First-principles data

Within ωB97M-V/SMD//B3LYP-D4, the reaction SiF3-OZr(OH)3 + H3PO4 (aqueous Si–O cleavage, Zr silicate cluster model) (3 additional explicit H₂O, etchant at 1 mol L⁻¹, associative reaction path) (remark: this method missed its lab check; no saddle was found, so a constrained structure stands in for it; includes the metal's uptake of water; the metal may hold too few waters; forms with a further bridge, which can be much lower, were left out) is found to have a free energy of the third transition state (Si-O bond breaking) with respect to the isolated reactants at 25 °C of -1.4 kJ mol⁻¹.
Within optB88-vdW//rev-vdW-DF2, the reaction Al(N(CH3)2)* + H* → Al* + HN(CH3)2* on Al-terminated NiAl(100) (remark: the same calculation in rev-vdW-DF2 missed its lab check; the saddle is only one stage's, and another may be higher; DFT didn't follow the whole path) is found to have an activation barrier from reactants adsorbed at infinite separation of 1.50 eV.
Within r2SCAN, Sb(Al) in OsAl [Pm-3m, #221] (element-rich limits at μ_i = μ_i(pure element) or where a vacancy formation energy reaches zero, other compounds neglected) (remark: not checked against measurements) is found to have a Sb impurity formation energy in the Os-rich limit, referenced to bulk Sb of 0.99 eV and a Sb impurity formation energy in the Al-rich limit, referenced to bulk Sb of 1.88 eV.
Within r²SCAN+rVV10, the band of the antisymmetric B-H stretch of BH2 bonded to Si (one mode per cell) at the reacting site after the step BH3(g) → BH2* + H* (at the two atoms of one dimer (bare Si and bare Si)) on clean Si0.25Ge0.75(001)-2×1 (2.5 nm² cell) (remark: not checked against measurements; the product may have lower forms) is found to have an out-of-plane IR intensity per cell of 0.0 km/mol.
Within r²SCAN+rVV10//rev-vdW-DF2, TiCl4 on H-covered, Si-terminated TiSi2(111) (C54 phase, H coverage 17.6 nm⁻²) (cell cross-section 1.36 nm^2) (remark: the layer has a lower arrangement that the search missed; the search may have missed a lower arrangement of the layer; may include a further rebuilding of the surface; a rough estimate, and no saddle; the path's top lies elsewhere) is found to have an energy barrier for the molecule to penetrate the adlayer, relative to the gas phase of 0.14 eV.
The removal of one surface atom as H2O(g) on initially clean amorphous HfO2 after adsorption of 7.5 HCl/nm² (1.20 nm^2 surface supercell) was studied in HSE06//r²SCAN+rVV10 (remark: not checked against measurements; a rebuilt layer, which a real surface needn't reach; an upper bound; one patch of a glass that a learned potential made), where its minimum removal energy over the sites sampled, any ligands coming from the surface equals 0.78 eV.
Pd(Al) in aluminum nitride (charge +1, spin 1, about C3v symmetry, nucleus: Al with 4 N at 1.87 to 1.91 Å, 3.02 Å from the atom with the most spin, mean of 3 alike) was studied in PBEsol on HSE06 geometries, where its e²qQ/h of ²⁷Al equals 4.56 MHz and its net spin within the atom's Voronoi cell equals 0.003 electrons.
Zr on La's site next to interstitial H in hexagonal La2O3 [P-3m1] (charge +2, C1 symmetry, local vibrational mode: the 3rd highest of 3 found about its light atoms, a bend or wag of H across its bond to O) was studied in r2SCAN (remark: the structure may be metastable in r2SCAN; further local modes may be missing), where its mode kinetic energy fraction on the defect H equals 0.96, its modal KE fraction (O neighbour, 0.99 Å from defect H) equals 0.02 and its angle between the c axis and the displacement of the defect H atom equals 40 deg.
Within ωB97M-V//ωB97X-D3(BJ), gaseous CuF(hfac) (name: fluoro(hexafluoroacetylacetonato)copper) is found to have an anion relaxation energy (E_relaxed − E_neutral geometry) of -0.53 eV.
the reaction SiH4* + F* → SiH3* + HF* on Ru/Si-terminated CsCl-type RuSi(110) precovered with 12.3 F per nm² (0.97 nm² cell) was studied in rev-vdW-DF2 (remark: the layer has a lower arrangement that the search missed; the surface itself rearranges; the layer rearranges into a lower form than its reference; may include a further rebuilding of the surface), where its Si–H distance in the transition state, breaking bond equals 2.28 Å, its d(H–F) at the transition state for the incipient bond equals 1.35 Å, its magnitude of the imaginary vibrational wavenumber at the saddle point, slab kept rigid equals 979 1/cm, its net Bader charge on the adsorbate in the activated complex equals -0.03 e and its ΔE_ZPE‡ for the forward reaction equals -0.09 eV.
An O atom (bonded to 4 In; 3.47 Å from the defect) at an O vacancy with one H 2.1 Å away (charge -1; as H on metal; the missing O was bonded to 3 In; the metals nearest to the vacant site are In at 1.7 Å, In at 1.8 Å, In at 2.2 Å, In at 3.6 Å and In at 3.9 Å) in non-crystalline In-Zn oxide of metal composition In:Zn = 5:1 was studied in r2SCAN (remark: not checked against measurements; a learned potential made the glass; the structure isn't a minimum in HSE06; metals trap two of the electrons, and in HSE06 such forms are almost never as stable as charge +1; without the cell's charged background, about 0.2 eV higher per unit of positive charge; with the core hole its sign may differ), where its O 1s binding energy shift in the initial-state approximation, relative to the O mean in the pristine film equals 0.09 eV and its initial-state oxygen 1s core-electron binding energy minus that of the same atom without the defect equals -0.16 eV.
Within G0W0@ωB97X-D3(BJ)//ωB97X-D3(BJ), gaseous ZnEt(NH2) (name: amido(ethyl)zinc) (remark: not checked against measurements) is found to have a binding energy of occupied level 2, counted from the highest, with levels of like energy grouped of 9.9 eV, a binding energy of occupied level 3, counted from the highest, with levels of like energy grouped of 12.4 eV, a binding energy of occupied level 4, counted from the highest, with levels of like energy grouped of 12.6 eV, a binding energy of occupied level 5, counted from the highest, with levels of like energy grouped of 12.7 eV, a binding energy of occupied level 6, counted from the highest, with levels of like energy grouped of 14.4 eV and a binding energy of occupied level 7, counted from the highest, with levels of like energy grouped of 14.9 eV.